DFT results

[PET-OMat-S (machine-learned potential)] PbRb2Sb2 (Ibam, orthorhombic): volume = 46.6 Å3/atom
[PBEsol] ordered InP0.5Sb0.5 (R3m, rhombohedral): volume = 29.8 Å3/atom
[MACE-MPA-0 (machine-learned potential)] MgNiY2 (P4/mmm, tetragonal): min. optical phonon freq. at Γ (imag. as negative) = 79.64 cm-1
[r2SCAN] VRh (P2/m), +2% biaxial strain in the (001) plane, other dimensions held (remark: without LO-TO splitting): maximum zone-center phonon frequency (no LO-TO splitting) = 278 cm-1
[r2SCAN] FeMnHfP2 (F222, orthorhombic): cell parameter a = 5.335 angstrom, lattice constant b = 5.339 angstrom, c = 8.899 angstrom, density = 9.205 g/cm³, average nearest-neighbor distance = 2.320 angstrom, Hf–neighbour distance averaged over the 16 closest atoms = 2.910 angstrom
[PET-MAD-S 1.6 (machine-learned potential)] Sn2Ga4TeS (I-4, tetragonal): heat of formation = -0.18 eV atom⁻¹
[HSE06] CuAgBa2 (R3m, rhombohedral), biaxially strained by -1% in the (11-20) plane: theoretical bandgap energy = 0.00 eV
[PBEsol] Cs2SiCl4Br2 (I4/mmm): volume = 30.5 Å3/atom
[r2SCAN+rVV10] RaAlInTe4 (I222), -1.2% uniaxial strain along [100]: strain energy per atom = 0.835 meV atom⁻¹, uniaxial stress (tension positive) = -0.588 GPa
[PBEsol] Sc2MnCo2Sn (P-3m1): density of states N(E) averaged over approximately E_F ± 0.2 eV = 0.896 states/eV per atom, spin polarization near the Fermi level = -28.27 %, VRH shear modulus G = 55.78 GPa, polycrystalline Young's modulus (Hill) = 142.7 GPa, C11 = 184.5 GPa, C12 = 73.98 GPa
[PET-OMAD-S (machine-learned potential)] Cu3Au-type Ir3V: polycrystalline longitudinal elastic wave velocity v_l = 5.641 km/s, polycrystalline transverse sound velocity = 3.341 km/s, Debye temperature Θ_D from the average sound velocity = 461.1 K
[HSE06] BeHgMgS3 (Imm2, orthorhombic), biaxially strained by -1.5% in the (001) plane: first-shell Hg bond distance (max.) = 2.531 angstrom, strain along the (001) plane normal = 1.643 %
[PBEsol] Mn3CoMgO8 (P63mc, hexagonal) (remark: not the ground state; doubtful: the gap is so narrow that the bands may be inverted): conduction-band effective mass = 3.09 mₑ
[PBEsol] CdHOBr (P63mc, hexagonal), biaxially strained by +1.5% in the (0001) plane (remark: without LO-TO splitting): maximum zone-center phonon frequency (no LO-TO splitting) = 3544 cm-1
[r2SCAN] MoGeO2 (R-3m, rhombohedral), uniaxial [11-20] strain of -3%, laterally clamped: ⟨v_F⟩ = 6.663 10⁵ m/s, uniaxial stress (tension positive) = -8.932 GPa
[PBEsol] HgLiKS2 (I-4m2, tetragonal): min. optical phonon freq. at Γ (imag. as negative) = 57.73 cm-1
[MS0] LuNaPoTe (R3m, rhombohedral), 1/1 SL: volume = 31.4 Å3/atom
[N12] Al4BSb5 (Imm2) (remark: doubtful): conduction-band effective mass = 0.12 mₑ
[PBEsol] RuCoSrGe2 (I-4m2, tetragonal): heat of formation = -0.48 eV atom⁻¹
[PBEsol] CuAu7 (Fmmm, orthorhombic): heat of formation = 0.00 eV atom⁻¹
[HSE06] RhNiScSi2 (I-4m2, tetragonal): C33 = 301.4 GPa, C44 = 84.50 GPa, Voigt-Reuss-Hill Poisson ratio ν_VRH = 0.293, polycrystalline longitudinal elastic wave velocity v_l = 6.780 km/s, polycrystalline transverse sound velocity = 3.667 km/s, Debye temperature Θ_D from the average sound velocity = 500.6 K
[HSE06] In2Cu2Co (P3m1, trigonal), under 8 GPa: density of states N(E) averaged over approximately E_F ± 0.2 eV = 0.271 states/eV per atom, spin polarization near the Fermi level = -22.69 %
[PET-MAD-S 1.6 (machine-learned potential)] Sn5GeSi4C2 (Cm), +2% biaxial strain in the (001) plane: strain energy per atom = 8.408 meV atom⁻¹, half-trace of the in-plane stress tensor (compression negative) = 3.016 GPa
[r2SCAN] In4Sb3Bi (Amm2, orthorhombic): density = 5.948 g/cm³, average nearest-neighbor distance = 2.850 angstrom, cell parameter a = 4.667 angstrom, lattice constant b = 9.364 angstrom, c = 13.21 angstrom, average Sb-site bond length (4 nearest neighbors) = 2.850 angstrom